{"compound": "KEuP3O9", "space_group": "#188", "method": "r2SCAN", "distance to the next valence band of its spin [eV]": 0.00}
{"compound": "Bi2NiO6", "space_group": "Pnnm", "method": "r2SCAN+U", "distance to the next valence band of its spin [eV]": 0.00}
{"compound": "ordered Na2.5Li0.5NiCO7P", "space_group": "#6", "method": "r2SCAN+U", "distance to the next valence band of its spin [eV]": 0.02}